Q: What does HSE06 ΔSCF on r2SCAN+rVV10 geometries give for a surface Hf atom (bonded to 7 O; 1.3 Å below the adsorbate-free surface's top heavy atom) beside reacted XeF2 (split into Xe (with no bond to the surface) and 2 × F (on Hf)) on OH-terminated m-HfO$_2$(001) (7.6 bridging OH nm⁻²) (surface coverage 0.95 nm⁻²) (remark: its lab check passed, but had no case like this; its calibration, in a metal, may not carry over; other products may be lower; less sure for a transition metal in a compound)?
A: The BE(Hf 4f7/2) relative to E$_{vac}$ of the surface prior to adsorption (single-line experimental calibration) is 21.79 eV.